Formula & Symmetry & System & Theory & Remark & Result & measured \\
\hline
TiPd$_4$Al$_3$ & R$\bar{3}$m, rhombohedral & neutral Al on the Ti site, 32-atom cell & MS1 & - & density of states within about 0.4 eV of the Fermi level 0.438 states/eV per atom & - \\
La2FeCoO6 & R-3 & - & DFT-r2SCAN & - & lattice constant a 5.489 Å; lattice constant c 13.20 Å & - \\
Mg$_2$CrCo$_3$S$_8$ & R$\bar{3}$m, rhombohedral & Sn on the Co site, 1 in 6 & DFT-r2SCAN & not the ground state & net spin moment of the cell 7 μB; largest spin moment on one atom 2.821 μB & - \\
Fr2NaAsBr6 & Fm-3m & (110) surface, 7.8 Å film & DFT-r2SCAN & - & calculated band gap 3.17 eV & - \\
Ca2Zn4Ga3Si & P-4m2 & neutral Zn vacancy (site 3 of 3), 30-atom cell & DFT-r2SCAN & - & density of states within about 0.4 eV of the Fermi level 0.284 states/eV per atom & - \\
Ti2Rh & I4/mmm & - & DFT-HSE06 & - & density of states within about 0.4 eV of the Fermi level 0.358 states/eV per atom & - \\
In$_3$Ga$_2$PSb$_4$ & R3m, rhombohedral & - & DFT-PBEsol & - & elastic constant C33 94.77 GPa; elastic constant C44 21.58 GPa; Poisson's ratio (Hill average) 0.297; Vickers hardness (empirical estimate) 3.383 GPa; longitudinal speed of sound in a polycrystal 3.766 km/s; transverse speed of sound in a polycrystal 2.025 km/s & - \\
YGaF6 & Fm-3m & neutral Y vacancy, 32-atom cell & DFT-HSE06 & - & calculated widest gap near the Fermi level 7.923 eV; calculated gap between filled and empty levels 0.060 eV; net spin moment of the cell 3 μB; largest spin moment on one atom 0.440 μB & - \\
orthorhombic BaTiO$_3$ & - & Y on the Ba site, 1 in 8 & DFT-PBEsol & - & substitution energy -0.27 eV & - \\
1T-PtS$_2$ & - & Fe on the Pt site, 1 in 9 & DFT-HSE06 & doubtful: the moment doesn't fit the electron count, so bands are partly filled on this k-mesh & calculated widest gap near the Fermi level 0.801 eV; calculated gap between filled and empty levels 0.000 eV; net spin moment of the cell 1 μB; largest spin moment on one atom 1.187 μB & undoped PtS2 (P-3m1): band gap 0.95 eV (layer-type structure) \\
Mn$_3$Ge$_2$ & R$\bar{3}$m, rhombohedral & - & DFT-PBEsol & - & bulk modulus 179 GPa & - \\
YFePd6 & P4/mmm & - & DFT-HSE06 & - & density of states within about 0.4 eV of the Fermi level 0.431 states/eV per atom; spin polarisation near the Fermi level -26.04 %; largest spin moment on one atom 3.903 μB & - \\
RbMgBO$_3$ & P2$_1$3, cubic & neutral Mg vacancy defect, 24-atom cell, from the pure elements & DFT-r2SCAN & - & formation energy 9.07 eV & - \\
MgMn$_2$Pd$_5$ & C2/m, monoclinic & Ag on the Pd site (next to 2 Mg, 4 Mn and 6 Pd), 1 in 20 & DFT-HSE06 & doubtful: it includes the strain energy of another functional's geometry & substitution energy 0.95 eV & - \\
La$_2$Pt$_2$Au(101) surface & P4/mbm, tetragonal & 12.1 Å film & vdW-DF-cx & doubtful: it includes the strain energy of another functional's geometry & surface energy 1.46 J/m² & - \\
ZnIn$_2$ & Fm$\bar{3}$m, cubic & neutral Zn on the In site, 24-atom cell, Zn-rich & DFT-r2SCAN & - & formation energy 0.30 eV & - \\
ordered Ba$_{0.8}$Sr$_{0.2}$Au & P4/mmm, tetragonal & - & DFT-r2SCAN & - & lattice constant a 3.962 Å; lattice constant c 19.68 Å & - \\
MgRuNiGa & F-43m & (110) surface, 10.5 Å film & r2SCAN+rVV10 & - & work function 4.40 eV & - \\
Rb$_2$NiH$_4$ & - & thin (100)-oriented layer, about 9 Å thick (on the ordered crystal's own axes), with F for the outermost H & DFT-r2SCAN & - & electron affinity 2.46 eV & - \\
MnCo$_4$Ni$_8$(100) surface & C2/m, monoclinic & 3.9 Å film & DFT-r2SCAN & - & magnetic moment 1.40 μB per atom & - \\
zinc-blende BePo & F-43m & (110) surface, 12.3 Å film & DFT-HSE06 & - & mean distance to the nearest neighbour 2.494 Å; distance between the film's outermost nuclei 10.68 Å; shortest distance between two atoms 2.458 Å & - \\
Ga5As2Sb3 & I-4m2 & (100) surface, 4.2 Å film & GAM & doubtful: it includes the strain energy of another functional's geometry & surface energy 0.28 J/m² & - \\
CrAlSe$_3$ & P2$_1$/m, monoclinic & 2D form, 1 layer & PBEsol+U+SOC & - & electron affinity 4.88 eV & - \\
K2NaH3Cl6 & C2/m & - & DFT-PBEsol & - & formation energy -1.27 eV per atom & - \\
FeNiO$_{4}$Sn & Imma & Bi incorporated on the Fe sublattice, substituted fraction x = 1/4 & DFT-HSE06 & - & net spin moment of the cell 4.754 μB; largest spin moment on one atom 3.662 μB & - \\
HfTa5Mn6 & Cmmm & (010) surface, 6.5 Å film & PET-OMat-S (machine-learned potential) & - & surface energy 2.81 J/m² & - \\
Si$_4$CGe$_3$(11$\bar{2}$0) surface & P3m1, trigonal & 7.4 Å film & DFT-HSE06 & - & electron affinity 4.24 eV & - \\
ZrTi3Ru2 & P4/mmm & Mg substituting for Ti (13-fold site), 1 in 12 & HISS & - & density of states within about 0.4 eV of the Fermi level 0.464 states/eV per atom & - \\
rock-salt LuS & Fm$\bar{3}$m, cubic & - & DFT-r2SCAN & - & density of states within about 0.4 eV of the Fermi level 0.378 states/eV per atom; shear modulus (Hill average) 49.83 GPa; Young's modulus (Hill average) 130.1 GPa; elastic constant C11 281.1 GPa; elastic constant C12 26.53 GPa; elastic constant C44 23.38 GPa & - \\
K$_3$InBr$_4$ & I4/mmm, tetragonal & - & DFT-HSE06 & - & bulk modulus 15 GPa & - \\
ordered Sb$_2$Se$_{1.5}$Te$_{1.5}$(100) surface & Immm, orthorhombic & 8.5 Å film & HSEsol & - & calculated band gap 0.00 eV & bulk Sb2Se1.5Te1.5 (alloy): optical gap 0.09 eV (optical properties) \\
RaBe$_2$P$_2$(100) surface & I4/mmm, tetragonal & 7.5 Å film & DFT-HSE06 & - & calculated smallest direct gap 0.946 eV & - \\